Computed values

At the r2SCAN level, HgLiTe [Pnma] shows a N(E) within ~0.4 eV of EF of 0.272 states/eV per atom.
At the PBEsol level, a neutral As-on-Al antisite (site 6 of 6) in Al2AsSb [P3m1] (48-atom cell) (remark: doubtful) shows a total magnetization of the cell of 0.172 μB and a maximum spin magnetic moment on a single atom of 0.023 μB.
According to PBEsol, the CoCuAl2 (100) surface [#31] (slab thickness = 4.1 Å) has a mean nearest-neighbour (NN) spacing of 2.385 Å, a film thickness (nucleus to nucleus) of 2.514 Å and a shortest interatomic contact of 2.365 Å.
According to PBE, a (001)-oriented film of nickel monoboride (thickness: approx. 9 Å) has a WF of 5.17 eV.
At the PBE level, the In2AlP2As (11-20) surface [#156] (slab thickness = 6.2 Å) shows a mean nearest-neighbour (NN) spacing of 2.475 Å, a film thickness (nucleus to nucleus) of 4.695 Å and a shortest interatomic contact of 2.332 Å.
According to PBEsol, Ga2Al2SbAs3 [R3m] (remark: doubtful: it includes the strain energy of another functional's geometry) has a formation enthalpy of -0.29 eV/atom.
At the HSE06 level, ordered In0.5Al0.5GaO3 [#146] shows a calculated E_gap of 4.12 eV.
According to PBE0@PBE, the AgTlSe (010) surface [#62] (slab thickness = 11.5 Å) has an electron affinity of 3.40 eV.
According to PBE, a Ga-on-Si substitution (next to 3 Co and 6 Ti) in TiCoSi [#157] (site fraction 1/9) has a ΔE_sub of 1.21 eV.
At the PBE level, the LiCoAs (001) surface [#129] (slab thickness = 6.1 Å) shows a WF of 2.95 eV.
According to PBE, the rhombohedral vanadium sesquioxide (0001) surface (slab thickness = 7.2 Å) has a γ_surf of 1.43 J/m².
According to rev-vdW-DF2, C5Si3 [#156] has a volume per atom of 9.4 Å3/atom.